{"compound": "SbS2", "space_group": "C2/m, no. 12", "system": "atomically thin sheet, 2-layer-thick film", "method": "r2SCAN+D4", "ionisation energy [eV]": 4.96}
{"compound": "orthorhombic ZnGeN2", "space_group": "Pna21", "system": "W substituting for Zn, 1 in 8", "method": "DFT (r2SCAN)", "remark": "doubtful: the moment doesn't fit the electron count, so bands are partly filled on this k-mesh", "net spin magnetisation per cell [μ_B]": 1.769, "max. atomic spin moment ms [μ_B]": 1.008}